- Ca2FeNi3P4 (space group P-4m2): DFT (r2SCAN) electronic density of states at the Fermi level N(E_F) 0.43 per eV per atom
- Ni3AsSe (space group Pmc2_1): DFT (r2SCAN) average net Bader charge per Ni atom 0.21 e, average net Bader charge per As atom -0.20 e, average net Bader charge per Se atom -0.43 e